Calculated properties

compound & space group & functional & result \\
\hline
Ba3La3AlGa2Si3 & C2 & PET-OMat-S (machine-learned potential) & cell volume per atom 30.5 Å3/atom \\
Ta3MoZn2C2 & P3m1 & PBEsol & DOS near E$_F$ (about ±0.2 eV) 0.308 states/eV per atom; Voigt–Reuss–Hill shear modulus 118.0 GPa; E$_{VRH}$ 294.8 GPa; elastic stiffness constant C$_{11}$ 373.3 GPa; elastic stiffness constant C$_{12}$ 123.3 GPa; elastic stiffness constant C$_{13}$ 123.1 GPa \\